Simulation summary

When ZnHg5Se5Te (P3) is calculated with PET-OMat-S (machine-learned potential), the E_f is -0.26 eV atom⁻¹.

We ran HSE06 hybrid DFT on Ba2Pd3SiZn4 (C222) and found that its E_f is -0.48 eV atom⁻¹.

We ran RPA@r2SCAN on Zr2HfSiC4 (P3m1) and found that its E_f is -0.21 eV atom⁻¹.

We ran DFT (PBEsol) on SrBaP2O6 (Cm) and found that its E_f is -2.40 eV atom⁻¹.

We ran DFT (PBEsol) on Hg2Au2La (I4/mmm) and found that its E_f is -0.48 eV atom⁻¹.

When K3BP2 (C2/c) is calculated with HSE06 hybrid DFT, the E_f is -0.44 eV atom⁻¹.

When GaSe (I4/mmm) is calculated with r2SCAN meta-GGA, the E_f is -0.43 eV atom⁻¹. Experiment gives GaSe (phase not stated) a formation enthalpy of -146.4 kJ/mol, or -0.7587 eV/atom (298 K).

When TiTaP (Pnma) is calculated with LAK (remark: doubtful: it includes the strain energy of another functional's geometry), the E_f is -0.92 eV atom⁻¹.

When ZrCaSeO6 (P312) is calculated with DFT (PBEsol), the E_f is -2.19 eV atom⁻¹.

We ran r2SCAN meta-GGA on FeK2F5 (P4/mmm) and found that its E_f is -2.88 eV atom⁻¹.

We ran r2SCAN meta-GGA on Zr3Pb3C4Ge2 (Pmm2) (remark: doubtful: it includes the strain energy of another functional's geometry) and found that its E_f is 0.62 eV atom⁻¹.

We ran optB88-vdW on vacancy-ordered double perovskite Cs2TeI6 (remark: doubtful: it includes the strain energy of another functional's geometry) and found that its E_f is -1.21 eV atom⁻¹.

When Sn3Cu8 (C2/m) is calculated with MS0 (remark: doubtful: it includes the strain energy of another functional's geometry), the E_f is 0.02 eV atom⁻¹.

We ran DFT-LDA on FeNi3 (I4/mmm) (remark: doubtful: it includes the strain energy of another functional's geometry) and found that its E_f is -0.02 eV atom⁻¹.

When Ga2Sr (P6/mmm) is calculated with DFT-LDA, the E_f is -0.53 eV atom⁻¹.

When Pb2Cd3Se3TeS (Cm) is calculated with DFT (PBEsol), the E_f is -0.41 eV atom⁻¹.

When NbMoCo10 (R-3) is calculated with r2SCAN meta-GGA (remark: doubtful: it includes the strain energy of another functional's geometry), the E_f is 0.13 eV atom⁻¹.

When HgCu2SiSeTe3 (Cc) is calculated with PET-MAD-S 1.6 (machine-learned potential), the E_f is -0.10 eV atom⁻¹.

When CrCo2Ge (Fm-3m) is calculated with RPA@PBEsol (remark: doubtful: it includes the strain energy of another functional's geometry), the E_f is -0.08 eV atom⁻¹.

When Al2GaIn3As6 (C222) is calculated with LAK (remark: doubtful: it includes the strain energy of another functional's geometry), the E_f is -0.47 eV atom⁻¹.

We ran r2SCAN meta-GGA on Ir4YMg (F-43m) and found that its E_f is -0.61 eV atom⁻¹.

When Na2BrI (Imma) is calculated with HSE06 hybrid DFT, the E_f is -1.59 eV atom⁻¹.

We ran optPBE-vdW on Mo4Co3Ni3 (P3m1) (remark: doubtful: it includes the strain energy of another functional's geometry) and found that its E_f is 0.23 eV atom⁻¹.

When BiZnPbH (P3m1) is calculated with HSE06 hybrid DFT (remark: doubtful: it includes the strain energy of another functional's geometry), the E_f is 0.18 eV atom⁻¹.

We ran RPA@PBEsol on Ni3Al (Cmmm) (remark: doubtful: it includes the strain energy of another functional's geometry) and found that its E_f is -0.29 eV atom⁻¹. In the lab, Ni3Al (L1_2, Pm-3m) shows a formation enthalpy of -37.5 kcal/mol.

We ran DFT (PBEsol) on MgSnPBi (I212121) and found that its E_f is -0.10 eV atom⁻¹.

When Co2Fe3Cr2 (Cm) is calculated with r2SCAN meta-GGA (remark: doubtful: it relaxed to a cell whose proportions differ from the given one's by over 8%), the E_f is 0.17 eV atom⁻¹.

When Ag2SiSe2S (Cmc21) is calculated with PBEsol+D3(BJ) (remark: doubtful: it includes the strain energy of another functional's geometry), the E_f is -0.21 eV atom⁻¹.

When SrMnCl4 (P2/m) is calculated with rev-vdW-DF2, the E_f is -1.85 eV atom⁻¹.

When WCo2Si2 (I4/mmm) is calculated with DFT (PBEsol), the E_f is -0.22 eV atom⁻¹.

When InScAg2S4 (P2221) is calculated with DFT (PBEsol), the E_f is -0.76 eV atom⁻¹.

We ran HSE06 hybrid DFT on SnInTa4C2 (P-6m2) and found that its E_f is -0.47 eV atom⁻¹.